DFT results

Within DFT (PBEsol), the (110) surface of InSb (13.8 Å thick) is found to have an electron affinity of 4.0 eV. Experimentally, it has an electron affinity of 4.59 eV (single crystal, (110) face, photoelectric threshold minus gap).
The neutral phosphorus self-interstitial (Pᵢ) in NbPS (Immm) (30-atom supercell) was studied in r2SCAN meta-GGA, where its density of states within about 0.4 eV of the Fermi level equals 0.405 states/eV per atom.
Within DFT (PBEsol), the (010) surface of AsNbPTa (Imm2) (3.4 Å thick) is found to have a surface energy of 2.1 J/m2.
The (11-20) surface of InGaNAs (P3m1) (5.6 Å film) was studied in DFT (PBE), where its theoretical band gap equals 0.2 eV.
Within DFT (PBEsol), the (001) surface of Cu₂Ru (I4/mmm) (5.8 Å thick) is found to have a work function of 4.8 eV.
Within DFT (PBEsol), rubidium at the barium position (Rb_Ba) in Ba₂Si₆Sr (P1̄) (on 1 of 8 sublattice sites) is found to have a lattice constant a of 4.011 Å, a lattice constant b of 5.198 Å, a lattice constant c of 10.56 Å, a mean distance from the doped site to its 18 nearest neighbours of 3.669 Å and a change in volume per atom of 0.568 %.
Within DFT (PBE), a neutral O vacancy (next to 1 Si) in Hf2GeSiO8 (I-4m2) (36-atom cell, from the pure elements) (remark: doubtful: it includes the strain energy of another functional's geometry) is found to have a formation energy of 5.5 eV.
The (110) surface of PbSeSn₄Te₄ (I4mm) (9.6 Å thick) was studied in r2SCAN meta-GGA (remark: doubtful: it includes the strain energy of another functional's geometry), where its surface energy equals 0.2 J/m2.
Nitrogen at the selenium position (N_Se) in SeTeZr (P3̄m1) (on 1 of 8 sublattice sites) was studied in DFT-LDA (remark: doubtful: it includes the strain energy of another functional's geometry), where its substitution energy equals 0.0 eV.
Ge₁₄InSi₃ (P3) (large pair separation) was studied in SCAN, where its theoretical gap between filled and empty levels equals 0.000 eV.
Within DFT (PBE), the (100) surface of ordered MgS₀.₆Te₀.₄ (I4̄m2) (6.4 Å thick) is found to have a mean distance to the nearest neighbour of 2.519 Å, a distance between the film's outermost nuclei of 5.005 Å and a shortest distance between two atoms of 2.412 Å.
Within r²SCAN0, the (112̄0) surface of AlO₃Sc (R3c) (7.7 Å thick) is found to have an ionization potential of 8.3 eV.
Within DFT (PBEsol), the (11-20) surface of Mg4AlSb (R-3m) (9.4 Å film) is found to have a theoretical band gap of 0.0 eV.
Within DFT (PBEsol), the (110) surface of AuCoMoTi (P4mm) (4.5 Å thick) is found to have a density of states within about 0.2 eV of the Fermi level of 1.289 states/eV per atom.
The (0001) surface of corundum-type In2O3 (R-3c) (7.4 Å film) was studied in r2SCAN meta-GGA, where its ionization potential equals 6.7 eV. Measurements on In2O3 (Ia-3) find an ionisation energy of 8.15 eV.
A sheet of HfSSe was studied in PW91, where its electron affinity equals 5.1 eV.